DFT results

beta-Si3N4 (#176), Al–Al complex (Al_Si–Al_Si), charge -1, spin 1/2, about Cs symmetry, nucleus: N with 3 Si at 1.74 to 1.75 Å, 2.84 Å from the atom with the most spin, mean of 2 alike by HSE06 → ¹⁴N HFC principal value Aii (lowest in magnitude) 1.35 MHz, intermediate-magnitude principal value of the ¹⁴N hyperfine tensor 1.36 MHz, ¹⁴N HFC tensor principal value of greatest magnitude 14.9 MHz, core spin-polarisation contribution to the ¹⁴N Fermi contact term -4.34 MHz
hexagonal GaN, Ru incorporated on the Ga sublattice (Ru_Ga), charge -1, spin 2, about Cs symmetry, nucleus: N with 3 Ga at 1.90 Å and 1 Ru at 2.15 Å, 2.15 Å from the atom with the most spin, mean of 2 alike by HSE06 (remark: the ground state is unsure) → ¹⁴N HFC principal value Aii (lowest in magnitude) 3.61 MHz, intermediate-magnitude principal value of the ¹⁴N hyperfine tensor 4.54 MHz, ¹⁴N HFC tensor principal value of greatest magnitude 6.35 MHz, core spin-polarisation contribution to the ¹⁴N Fermi contact term -1.54 MHz
wurtzite AlN, Be–Mg complex (Be_Al–Mg_Al), charge -1, spin 1/2, about Cs symmetry, nucleus: N with 3 Al at 1.84 to 1.87 Å and 1 Mg at 2.01 Å, 3.38 Å from the atom with the most spin, mean of 2 alike by HSE06 → ¹⁴N HFC principal value Aii (lowest in magnitude) 0.02 MHz, intermediate-magnitude principal value of the ¹⁴N hyperfine tensor 0.02 MHz, ¹⁴N HFC tensor principal value of greatest magnitude 4.55 MHz, core spin-polarisation contribution to the ¹⁴N Fermi contact term -1.40 MHz
sinoite (Si2N2O), Mn incorporated on the Si sublattice (Mn_Si), charge +1, spin 1, about C1 symmetry, nucleus: N with 1 Mn at 1.75 Å and 2 Si at 1.75 to 1.77 Å, 1.75 Å from the atom with the most spin by HSE06 → ¹⁴N HFC principal value Aii (lowest in magnitude) -3.53 MHz, intermediate-magnitude principal value of the ¹⁴N hyperfine tensor -4.06 MHz, ¹⁴N HFC tensor principal value of greatest magnitude -8.37 MHz, core spin-polarisation contribution to the ¹⁴N Fermi contact term 0.79 MHz
c-BN, Ni incorporated on the B sublattice (Ni_B), charge 0, spin 3/2, about Td symmetry, nucleus: N with 3 B at 1.53 Å and 1 Ni at 1.79 Å, 1.79 Å from the atom with the most spin, mean of 4 alike by HSE06 → ¹⁴N HFC principal value Aii (lowest in magnitude) 2.09 MHz, intermediate-magnitude principal value of the ¹⁴N hyperfine tensor 2.09 MHz, ¹⁴N HFC tensor principal value of greatest magnitude 13.7 MHz, core spin-polarisation contribution to the ¹⁴N Fermi contact term -4.20 MHz